Computed values

Q: What does r2SCAN on HSE06 geometries give for copper at a substitutional site (Cu_Ge) in Ge-I (at the measured lattice, charge -1, spin 1, about C3v symmetry, nucleus: Ge with 4 Ge at 2.45 Å, 6.2 Å from the atom with the most spin, mean of 3 alike) (remark: the ground state is unsure; probably depends on the cell's size; sensitive to the k-mesh; the isotropic part lacks core polarization)?
A: The a_iso(⁷³Ge) is -2.05 MHz and the b(⁷³Ge) (hyperfine tensor with A∥ = a + 2b) is -0.60 MHz.

Q: What does r2SCAN on HSE06 geometries give for substitutional selenium on the silicon site (Se_Si) in zincblende Si₀.₅Ge₀.₅ (F-43m) (an ordered alloy, charge +1, spin 1/2, about Td symmetry, nucleus: Ge with 4 Si at 2.40 Å, 7.69 Å from the atom with the most spin, mean of 12 alike) (remark: the isotropic part lacks core polarization)?
A: The a_iso(⁷³Ge) is -1.61 MHz and the b(⁷³Ge) (hyperfine tensor with A∥ = a + 2b) is -0.11 MHz.